Calculated properties

| crystal | symmetry | system | functional | remark | result |
|---|---|---|---|---|---|
| (010)-oriented Sc2In2GaN5 surface | Immm | 9.1 Å thick | DFT-HSE06 | - | calculated electronic band gap 1.75 eV |
| (100)-oriented NiCu3 surface | I4/mmm | 7.1 Å thick | DFT-PBEsol | - | specific surface energy 2.08 J/m^2 |
| Ta2MoFe | Fm-3m | - | DFT-PBEsol | - | incompressibility 248 GPa |
| BaMg6Sn2 | P4/mmm | neutral tin vacancy (V_Sn), supercell of 36 atoms | r²SCAN+SOC | - | mean density of states in a window of roughly ±0.4 eV centred on E_F 0.328 states/eV per atom |
| In3Al2NP4 | Cm | (010) surface, 5.9 Å film | DFT-r2SCAN | - | IP 5.54 eV |
| Cd2HgS2Te | Imm2 | neutral Cd vacancy, 30-atom cell, from the pure elements | BLYP | doubtful: it includes the strain energy of another functional's geometry | formation energy E_f 2.25 eV |
| Pt4GeSi | P4/mmm | tin-for-germanium substitution (Sn_Ge), 1 out of 4 | DFT-PBEsol | - | mean density of states in a window of roughly ±0.4 eV centred on E_F 0.275 states/eV per atom |
| Pb6Sn6S8Te3Se | Cm | - | DFT-PBEsol | - | mass density 6.945 g/cm3; mean nearest-neighbour distance 2.922 Å; cell parameter a 41.96 Å; b-axis length 4.227 Å; unit cell dimension c 7.320 Å; lattice parameter β (conventional cell) 99.98 ° |
| ZrTiCoPd | P4mm | - | EAM (force field) | doubtful: it relaxed to a cell whose proportions differ from the given one's by over 8% | volume 16.7 Å3/atom |
| NbSn3S8 | C2/m | sheet, 1 layer | BEEF-vdW | doubtful: it includes the strain energy of another functional's geometry | formation energy per atom -0.50 eV/atom |
| (110)-oriented Zr3AlN surface | Cmcm | 9.6 Å thick | DFT-PBEsol | - | work function φ 3.32 eV |
| BiInSb2Te6 | Cm | bromine-for-tellurium substitution (Br_Te) (site 3 of 6), 1 out of 18 | rVV10 | - | mean density of states in a window of roughly ±0.4 eV centred on E_F 0.322 states/eV per atom |
| VCrFeSi | F-43m | - | DFT-PBEsol | - | mean density of states in a window of roughly ±0.4 eV centred on E_F 0.837 states/eV per atom; spin polarization P close to the Fermi level -38.52 %; highest spin magnetic moment among all atomic sites 0.677 μ_B |
| NbAu2 | P6/mmm | gallium-for-niobium substitution (Ga_Nb), 1 out of 9 | PET-MAD-S 1.6 (machine-learned potential) | - | substitutional energy 0.44 eV |
| Sc2Ni6Si | P-3m1 | - | PET-OMat-S (machine-learned potential) | - | incompressibility 156 GPa |
| Ge7Si9 | Cm | phosphorus-for-silicon substitution (P_Si) (site 7 of 9), 5.56% P substitution | DFT-HSE06 | - | calculated largest eigenvalue gap in the neighborhood of the Fermi level 0.857 eV; calculated energy of the lowest unoccupied state relative to the highest occupied state 0.000 eV |
| Mg14NiSn | Amm2 | neutral interstitial tin (Sn_i), relative to the pure elements, supercell of 32 atoms | LAK | doubtful: it includes the strain energy of another functional's geometry | formation energy E_f 0.66 eV |
| CeY3Rh4P4 | C2 | - | SOGGA | - | mean density of states in a window of roughly ±0.4 eV centred on E_F 0.967 states/eV per atom |
| Al5BN3As3 | P3m1 | C substituting for N (site 1 of 3), 1 in 12 | DFT (LDA) | - | mean density of states in a window of roughly ±0.4 eV centred on E_F 0.086 states/eV per atom |
| TiAg2Cu3Al4 | Cm | neutral silver vacancy (V_Ag) (11-fold site), supercell of 30 atoms | DFT-HSE06 | - | mean density of states in a window of roughly ±0.4 eV centred on E_F 0.386 states/eV per atom |
| V3Ag2SbS6 | P-62m | neutral antimony antisite on the silver site (Sb_Ag), supercell of 36 atoms | HSEsol | - | mean density of states in a window of roughly ±0.4 eV centred on E_F 0.310 states/eV per atom |
| Cr2PdTe6 | P-31m | - | DFT-HSE06 | doubtful: it includes the strain energy of another functional's geometry | formation energy per atom -0.37 eV/atom |
| Ti2ZnGa3 | P2/m | - | DFT-r2SCAN | - | cell parameter a 3.792 Å; b-axis length 3.970 Å; unit cell dimension c 6.336 Å; mass density 6.755 g/cm3; mean nearest-neighbour distance 2.688 Å; average distance d_avg from Ga to the 12 nearest atoms 2.782 Å |
| Sr4Al6O12S | I-43m | germanium-for-aluminum substitution (Ge_Al), 1 out of 12 | MACE-MPA-0+D3(BJ) (machine-learned potential) | - | substitutional energy 4.20 eV |